compound & symmetry & system & functional & result \\
\hline
orthorhombic antiperovskite Ca3GeO(121) slab & Pnma & - & r2SCAN & surface energy γ 0.85 J/m² \\
Mg2ZnP2 & P3m1 & start: r²SCAN, carriers: holes & G0W0@r²SCAN, with spin-orbit coupling where it matters, averaged at 300 K & direction-averaged hole mass from G0W0 0.52 mₑ \\